Computed values

Calculations on ordered Si₀.₅Sn₀.₅ (P3̄m1) (-2% uniaxial strain along [11-20]) with GW (G0W0@r2SCAN) (remark: doubtful) yield a calculated Eg^dir of 0.760 eV. Calculations on IrGa₂Al₆ (P6̄2m) with MACE-MPA-0 (machine-learned potential) yield a lowest ω_opt(Γ) (< 0 if imaginary) of 88.68 cm^-1. Calculations on LaZn₂GeC (Cmcm) with DFT (LDA) yield an average DOS within approximately ±0.2 eV of the Fermi level of 0.419 states/eV per atom. With rev-vdW-DF2, we obtain for Sn2S3Te (P3m1) (+3% uniaxial strain along [1-100]) an average transverse strain of -1.061 %. Calculations on NbSnS₂Se₂ (C2/m) (+4.5% shear strain between [010] and [001]) with r2SCAN+rVV10 yield an average DOS within approximately ±0.2 eV of the Fermi level of 0.419 states/eV per atom. Calculations on KAg₂PCl₆ (R3) (+2% biaxial strain in the (0001) plane) with DFT-HSE06 yield a unit-cell edge length a of 7.478 Å, a unit cell dimension c of 19.94 Å, a D_calc of 2.572 g/cm^3, a mean nearest-neighbour distance of 2.416 Å, a shortest center-to-vertex distance in the Ag coordination polyhedron of 2.507 Å and a maximum distance from Ag to its first-shell neighbors of 3.359 Å. Calculations on GdO₂ (C2/m) with HISS yield a magnetization M of 2.33 μ_B/atom. With DFT-HSE06, we obtain for ScInS₂ (R3m) (at 1 GPa) an atomic volume of 22.3 Å³ per atom. With DFT-PBEsol, we obtain for Cu2HgSiO4 (Pmn21) (-0.75% uniaxial strain along [010]) an atomic volume of 11.9 Å³ per atom. Calculations on Mg6Te5Se (C2/m) (-1.2% uniaxial strain along [010]) with SevenNet-l3i5 (machine-learned potential) yield a strain energy Es of 0.786 meV atom⁻¹ and an applied uniaxial stress (σ > 0 for tension) of -0.825 GPa. With DFT-r2SCAN, we obtain for Y₂HfO₅ (Cmcm) (+2.4% biaxial strain in the (001) plane, other dimensions held) an orientationally averaged effective hole mass (harmonic average) of 1.729 m₀, a strain energy Es of 18.95 meV atom⁻¹ and an average of the two in-plane principal stresses (tension taken as positive) of 8.039 GPa. Calculations on CuInSn (F-43m) (+2% uniaxial strain along [100], other dimensions held) with DFT-r2SCAN yield an average DOS within approximately ±0.2 eV of the Fermi level of 0.349 states/eV per atom and a mean Fermi velocity ⟨vF⟩ of 11.81 10⁵ m/s. With MACE-MPA-0 (machine-learned potential), we obtain for C₂H₆Cd (P2₁/c) (remark: doubtful: it includes the strain energy of another functional's geometry) a formation enthalpy of -0.09 eV atom⁻¹. With DFT-HSE06, we obtain for Zr₃RhFe₂Al₃ (P6̄2m) a lowest ω_opt(Γ) (< 0 if imaginary) of 124.4 cm^-1. Calculations on Pt₃Te₂ (R32) (+0.75% biaxial strain in the (11-20) plane) with DFT-PBEsol yield a calculated band gap of 0.00 eV. Calculations on Ta5WMo4 (P4/mmm) with DFT-HSE06 yield a lowest ω_opt(Γ) (< 0 if imaginary) of 31.66 cm^-1. With DFT-PBEsol, we obtain for PbGeSe₂ (R3̄m) a formation enthalpy of -0.37 eV atom⁻¹. With PET-MAD-S 1.6+D3(BJ) (machine-learned potential), we obtain for thiourea (CH₄N₂S) (Pnma) (+2.4% uniaxial strain along [001]) a strain energy Es of 0.287 meV atom⁻¹ and an applied uniaxial stress (σ > 0 for tension) of 0.325 GPa. With HSE06+D3, we obtain for CF₅NS₂ (P1̄) (+2% biaxial strain in the (100) plane, other dimensions held) a mean nearest-neighbour distance of 1.492 Å, a shortest center-to-vertex distance in the C coordination polyhedron of 1.216 Å and a maximum distance from C to its first-shell neighbors of 1.216 Å. Calculations on Ti6GeSb (Pm-3) with optB88-vdW yield an average DOS within approximately ±0.2 eV of the Fermi level of 1.602 states/eV per atom. Calculations on wurtzite GaP (P63mc) (at 6 GPa) with DFT-HSE06 yield a change in cell volume of -5.845 %. With evGW0@r2SCAN, we obtain for Rb₃NbO₄ (I4̄2m) (+4.5% biaxial strain in the (100) plane) a calculated Eg^dir of 5.215 eV. Calculations on TlPb2F5 (I4/mmm) with DFT (LDA) (remark: doubtful: it includes the strain energy of another functional's geometry) yield a formation enthalpy of -2.23 eV atom⁻¹. Calculations on Zr₂Ti₂CrN₅ (Cm) (spins 120° spiral) with DFT-r2SCAN yield a magnetization M of 0.00 μ_B/atom.